Q: What does HSE06 give for Ba3Al2Ge2 (Immm) (structure optimized with r2SCAN, axes chosen so that c > b > a)?
A: The product ρλ of resistivity and mean free path (constant mean free path, along a) is 25.8 ×10⁻¹⁶ Ω m², the product ρλ of resistivity and mean free path (constant mean free path, along b) is 42.1 ×10⁻¹⁶ Ω m², the product ρλ of resistivity and mean free path (constant mean free path, along c) is 477 ×10⁻¹⁶ Ω m² and the product ρλ of resistivity and mean free path (constant mean free path, from the conductivity's mean over directions) is 46.4 ×10⁻¹⁶ Ω m².

Task: estimate the PBEsol result for A15 Mo3Ir (remark: not checked against measurements; the phonons aren't converged; the lattice has imaginary phonons at 295 K in one or more functionals).
Answer: product ρλ of resistivity and mean free path (constant mean free path) 8.12 ×10⁻¹⁶ Ω m²

Q: What does r2SCAN + SOC give for Ba3Al5 (P63/mmc) (r2SCAN structure)?
A: The product ρλ of resistivity and mean free path (constant mean free path, along a) is 40.7 ×10⁻¹⁶ Ω m², the product ρλ of resistivity and mean free path (constant mean free path, along c) is 25.8 ×10⁻¹⁶ Ω m² and the product ρλ of resistivity and mean free path (constant mean free path, from the conductivity's mean over directions) is 34.1 ×10⁻¹⁶ Ω m².

Q: What does PBEsol give for NbIr (Pmma) (remark: not checked against measurements; the lattice has imaginary phonons at 295 K in one or more functionals)?
A: The product ρλ of resistivity and mean free path (constant mean free path, along a) is 10.6 ×10⁻¹⁶ Ω m², the product ρλ of resistivity and mean free path (constant mean free path, along b) is 6.52 ×10⁻¹⁶ Ω m², the product ρλ of resistivity and mean free path (constant mean free path, along c) is 8.11 ×10⁻¹⁶ Ω m² and the product ρλ of resistivity and mean free path (constant mean free path, averaged over directions) is 8.10 ×10⁻¹⁶ Ω m².

Task: estimate the r2SCAN result for Ta3B4 (Immm) (structure optimized with r2SCAN, axes chosen so that c > b > a).
Answer: product ρλ of resistivity and mean free path (constant mean free path, along a) 8.86 ×10⁻¹⁶ Ω m², product ρλ of resistivity and mean free path (constant mean free path, along b) 11.0 ×10⁻¹⁶ Ω m², product ρλ of resistivity and mean free path (constant mean free path, along c) 12.7 ×10⁻¹⁶ Ω m² and product ρλ of resistivity and mean free path (constant mean free path, from the conductivity's mean over directions) 10.6 ×10⁻¹⁶ Ω m²

Task: estimate the r2SCAN result for L12 PdCu3 (Pm-3m) (remark: not checked against measurements).
Answer: product ρλ of resistivity and mean free path (constant mean free path) 8.09 ×10⁻¹⁶ Ω m²

Task: estimate the r2SCAN + SOC result for T1-Mo5Si3 (r2SCAN-optimized geometry).
Answer: product ρλ of resistivity and mean free path (constant mean free path, along a) 15.4 ×10⁻¹⁶ Ω m², product ρλ of resistivity and mean free path (constant mean free path, along c) 18.0 ×10⁻¹⁶ Ω m² and product ρλ of resistivity and mean free path (constant mean free path, from the conductivity's mean over directions) 16.2 ×10⁻¹⁶ Ω m²

Q: What does r2SCAN + SOC give for Sc5Pt9Si7 (P-6) (r2SCAN-optimized geometry)?
A: The product ρλ of resistivity and mean free path (constant mean free path, along a) is 110 ×10⁻¹⁶ Ω m², the product ρλ of resistivity and mean free path (constant mean free path, along c) is 41.3 ×10⁻¹⁶ Ω m² and the product ρλ of resistivity and mean free path (constant mean free path, from the conductivity's mean over directions) is 70.7 ×10⁻¹⁶ Ω m².

Q: What does HSE06 give for TaZn2 (P6_3/mmc) (r2SCAN-optimized geometry)?
A: The product ρλ of resistivity and mean free path (constant mean free path, along a) is 32.5 ×10⁻¹⁶ Ω m², the product ρλ of resistivity and mean free path (constant mean free path, along c) is 21.5 ×10⁻¹⁶ Ω m² and the product ρλ of resistivity and mean free path (constant mean free path, from the conductivity's mean over directions) is 27.8 ×10⁻¹⁶ Ω m².

Q: What does r2SCAN give for CaCdSn (P-62m) (r2SCAN-optimized geometry)?
A: The product ρλ of resistivity and mean free path (constant mean free path, along a) is 115 ×10⁻¹⁶ Ω m², the product ρλ of resistivity and mean free path (constant mean free path, along c) is 164 ×10⁻¹⁶ Ω m² and the product ρλ of resistivity and mean free path (constant mean free path, from the conductivity's mean over directions) is 127 ×10⁻¹⁶ Ω m².

Task: estimate the RPBE result for LiIrGa2 (Fm-3m) (remark: not checked against measurements).
Answer: product ρλ of resistivity and mean free path (constant mean free path) 8.31 ×10⁻¹⁶ Ω m²

Q: What does HSE06 give for MgNi3B2 (P6_422) (r2SCAN-optimized geometry)?
A: The product ρλ of resistivity and mean free path (constant mean free path, along a) is 67.7 ×10⁻¹⁶ Ω m², the product ρλ of resistivity and mean free path (constant mean free path, along c) is 29.1 ×10⁻¹⁶ Ω m² and the product ρλ of resistivity and mean free path (constant mean free path, from the conductivity's mean over directions) is 47.0 ×10⁻¹⁶ Ω m².

Task: estimate the PBEsol result for Pt2Si (I4/mmm) (r2SCAN structure).
Answer: product ρλ of resistivity and mean free path (constant mean free path, along a) 17.3 ×10⁻¹⁶ Ω m², product ρλ of resistivity and mean free path (constant mean free path, along c) 6.20 ×10⁻¹⁶ Ω m² and product ρλ of resistivity and mean free path (constant mean free path, from the conductivity's mean over directions) 10.8 ×10⁻¹⁶ Ω m²

Task: estimate the r2SCAN + SOC result for ZrW2 (Fd-3m) (r2SCAN structure).
Answer: product ρλ of resistivity and mean free path (constant mean free path) 15.5 ×10⁻¹⁶ Ω m²

Q: What does HSE06 give for LaPt2Ge2 (P21/c) (r2SCAN structure, axes b < c < a)?
A: The product ρλ of resistivity and mean free path (constant mean free path, from the conductivity's mean over directions) is 21.4 ×10⁻¹⁶ Ω m².

Task: estimate the r2SCAN result for CaZn2Al2 (I4/mmm) (r2SCAN-optimized geometry).
Answer: product ρλ of resistivity and mean free path (constant mean free path, along a) 11.3 ×10⁻¹⁶ Ω m², product ρλ of resistivity and mean free path (constant mean free path, along c) 12.6 ×10⁻¹⁶ Ω m² and product ρλ of resistivity and mean free path (constant mean free path, from the conductivity's mean over directions) 11.7 ×10⁻¹⁶ Ω m²

Task: estimate the LAK result for BaAu2In2 (Pnma) (r2SCAN-relaxed structure, b < a < c).
Answer: product ρλ of resistivity and mean free path (constant mean free path, along a) 24.2 ×10⁻¹⁶ Ω m², product ρλ of resistivity and mean free path (constant mean free path, along b) 13.6 ×10⁻¹⁶ Ω m², product ρλ of resistivity and mean free path (constant mean free path, along c) 29.2 ×10⁻¹⁶ Ω m² and product ρλ of resistivity and mean free path (constant mean free path, from the conductivity's mean over directions) 20.2 ×10⁻¹⁶ Ω m²

Task: estimate the PBEsol result for HfNi4P2 (P4_2/mnm) (r2SCAN-optimized geometry).
Answer: product ρλ of resistivity and mean free path (constant mean free path, along a) 12.4 ×10⁻¹⁶ Ω m², product ρλ of resistivity and mean free path (constant mean free path, along c) 11.1 ×10⁻¹⁶ Ω m² and product ρλ of resistivity and mean free path (constant mean free path, from the conductivity's mean over directions) 12.0 ×10⁻¹⁶ Ω m²

Task: estimate the HSE06 result for L21 Ni2TiGa (r2SCAN-optimized geometry) (remark: the lattice has imaginary phonons at 295 K in one or more functionals).
Answer: product ρλ of resistivity and mean free path (constant mean free path) 10.6 ×10⁻¹⁶ Ω m²

Q: What does PBEsol give for CaAl2Ge2 (P-3m1) (r2SCAN structure)?
A: The product ρλ of resistivity and mean free path (constant mean free path, along a) is 57.8 ×10⁻¹⁶ Ω m², the product ρλ of resistivity and mean free path (constant mean free path, along c) is 120 ×10⁻¹⁶ Ω m² and the product ρλ of resistivity and mean free path (constant mean free path, from the conductivity's mean over directions) is 69.8 ×10⁻¹⁶ Ω m².

Task: estimate the HSE06 result for LaPtGa (Pnma) (r2SCAN-relaxed structure, b < a < c).
Answer: product ρλ of resistivity and mean free path (constant mean free path, along a) 23.5 ×10⁻¹⁶ Ω m², product ρλ of resistivity and mean free path (constant mean free path, along b) 20.3 ×10⁻¹⁶ Ω m², product ρλ of resistivity and mean free path (constant mean free path, along c) 27.5 ×10⁻¹⁶ Ω m² and product ρλ of resistivity and mean free path (constant mean free path, from the conductivity's mean over directions) 23.4 ×10⁻¹⁶ Ω m²

Task: estimate the r2SCAN result for LaPdP (P6_3/mmc) (r2SCAN-optimized geometry).
Answer: product ρλ of resistivity and mean free path (constant mean free path, along a) 53.5 ×10⁻¹⁶ Ω m², product ρλ of resistivity and mean free path (constant mean free path, along c) 157 ×10⁻¹⁶ Ω m² and product ρλ of resistivity and mean free path (constant mean free path, from the conductivity's mean over directions) 68.6 ×10⁻¹⁶ Ω m²

Q: What does PBEsol give for YRuB2 (Pnma) (r2SCAN-relaxed structure, b < a < c)?
A: The product ρλ of resistivity and mean free path (constant mean free path, along a) is 19.7 ×10⁻¹⁶ Ω m², the product ρλ of resistivity and mean free path (constant mean free path, along b) is 19.2 ×10⁻¹⁶ Ω m², the product ρλ of resistivity and mean free path (constant mean free path, along c) is 22.8 ×10⁻¹⁶ Ω m² and the product ρλ of resistivity and mean free path (constant mean free path, from the conductivity's mean over directions) is 20.4 ×10⁻¹⁶ Ω m².

Task: estimate the HSE06 result for Ni6Si2B (P-62m) (r2SCAN-optimized geometry).
Answer: product ρλ of resistivity and mean free path (constant mean free path, along a) 15.1 ×10⁻¹⁶ Ω m², product ρλ of resistivity and mean free path (constant mean free path, along c) 7.66 ×10⁻¹⁶ Ω m² and product ρλ of resistivity and mean free path (constant mean free path, from the conductivity's mean over directions) 11.4 ×10⁻¹⁶ Ω m²